DFT results

compound	symmetry	case	theory	remark	result
α-quartz SiO2	-	As on the Si site neighboring an O interstitial (As_Si–O_i), charge +1, C1 symmetry, local vibrational mode: the only one, in a phonon gap	r2SCAN	its lab check passed, but had no case like this	isotopic shift in harmonic frequency when the defect's ¹⁶O is replaced by ¹⁸O -16.2 cm⁻¹; harmonic ¹⁶O → ¹⁸O isotope shift for an O atom 1.47 Å from the defect O atom -28.8 cm⁻¹
diamond cubic Si	Fd-3m	interstitial C, charge -1, Cs symmetry, local vibrational mode: the 2nd highest of 2	r2SCAN	-	¹²C→¹³C isotope shift of the harmonic frequency for the defect's C atom -24.9 cm⁻¹; Δω_harm (²⁸Si→³⁰Si, one Si at 1.76 Å from defect C) -5.8 cm⁻¹